Calculated properties

When Sc6IrSb2 (scandium iridium antimonide) (P-62m) is calculated with r2SCAN+rVV10, the shear modulus G is 39 GPa and the modulus of elasticity in tension is 102 GPa.
We ran r²SCAN on the Pa-Al compound PaAl3 (P6_3/mmc) and found that its shear modulus G is 54 GPa and its modulus of elasticity in tension is 137 GPa.
We ran r²SCAN on Ba3Au4Ge4 (barium gold germanide) (Immm) and found that its shear modulus G is 26 GPa and its modulus of elasticity in tension is 68 GPa.
When MgHg2Cd2Te5 (magnesium mercury cadmium telluride) (I-4m2) is calculated with r2SCAN+rVV10, the shear modulus G is 13 GPa and the modulus of elasticity in tension is 36 GPa.
When VI2Br (C2/m) is calculated with r2SCAN+rVV10, the shear modulus G is 10 GPa and the modulus of elasticity in tension is 24 GPa.
When Ta5NbC6 (C2/m) is calculated with r²SCAN, the shear modulus G is 229 GPa and the modulus of elasticity in tension is 559 GPa.
When Ba3Sn2As4 (barium tin arsenide) (P2_1/c) is calculated with r2SCAN+rVV10, the shear modulus G is 24 GPa and the modulus of elasticity in tension is 60 GPa.
When Zn4Te3Se (P-43m) is calculated with r²SCAN, the shear modulus G is 26 GPa and the modulus of elasticity in tension is 67 GPa.
We ran r²SCAN on Hf5Sn3B (hafnium tin boride) (P6_3/mcm) and found that its shear modulus G is 85 GPa and its modulus of elasticity in tension is 207 GPa.
When ScMnGe2 (Pbam) is calculated with r²SCAN, the shear modulus G is 69 GPa and the modulus of elasticity in tension is 163 GPa.
We ran r²SCAN on Hf5Ge3B (P63/mcm) and found that its shear modulus G is 103 GPa and its modulus of elasticity in tension is 250 GPa.
We ran r²SCAN on Ca16AgSi7O32 (Cm) and found that its shear modulus G is 49 GPa and its modulus of elasticity in tension is 125 GPa.